When Na2RuIrO6 (space group C2/m) is calculated with r²SCAN+rVV10, the net spin moment is 0.0 μB per atom.
When TaNiBe (space group Cmcm) is calculated with r²SCAN, the net spin moment is 0.3 μB per atom.
We ran r²SCAN on YSc2H6 (space group I4/mmm) and found that its net spin moment is 0.0 μB per atom.
When CsMg2Zn2P3 (space group Pmmm) is calculated with r²SCAN, the net spin moment is 0.0 μB per atom.
When Th(SO4)2 (space group I-4m2) is calculated with r²SCAN+rVV10, the net spin moment is 0.0 μB per atom.
When Cs2ZrSe3 (space group Cmcm) is calculated with r²SCAN+rVV10, the net spin moment is 0.0 μB per atom.
When ordered WI1.5Br1.5 (space group P-62m) is calculated with r²SCAN+U+rVV10, the net spin moment is 0.0 μB per atom.
We ran r²SCAN on SrNbS2 (space group C2/c) and found that its net spin moment is 0.0 μB per atom.
We ran PBE on ZnMoTeO6 (space group P21212) and found that its net spin moment is 0.0 μB per atom.
We ran r²SCAN on Cu2Ni(CN)3 (space group Cmc21) and found that its net spin moment is 0.0 μB per atom.
When KSrSb (space group P63/mmc) is calculated with optB86b-vdW, the net spin moment is 0.0 μB per atom.
We ran r²SCAN+D4 on carbon bisulfide (space group Cmce) and found that its net spin moment is 0.0 μB per atom.
When Zr3Be5Zn (space group P-62m) is calculated with PBEsol, the net spin moment is 0.0 μB per atom.
When Hf3Ti2Rh3 (space group P63/mcm) is calculated with r²SCAN (remark: the magnetic order is undecided), the net spin moment is 0.2 μB per atom.
We ran r²SCAN+D4 on zirconium(II) chloride (space group P-1) and found that its net spin moment is 0.0 μB per atom.
When NaAsSeS (space group Pm) is calculated with rev-vdW-DF2, the net spin moment is 0.0 μB per atom.
We ran PBE on VBO4 (space group I-4) and found that its net spin moment is 0.0 μB per atom.
We ran r²SCAN on CsCuNi2S4 (space group Cmmm) and found that its net spin moment is 0.0 μB per atom.
When Sr3GaN3 (space group P63/m) is calculated with HSE06, the net spin moment is 0.0 μB per atom.
We ran r²SCAN+rVV10 on KCuAlF6 (space group P-421m) and found that its net spin moment is 0.0 μB per atom.
When KMnO2 (space group I-42d) is calculated with r²SCAN+U, the net spin moment is 0.0 μB per atom.
When U5Ge3Si (space group P63/mcm) is calculated with PBE, the net spin moment is 0.0 μB per atom.
When NH4FeS2 (space group I-42d) is calculated with r²SCAN, the net spin moment is 0.0 μB per atom.
When magnesium disulfate (space group P-1) is calculated with PBE, the net spin moment is 0.0 μB per atom.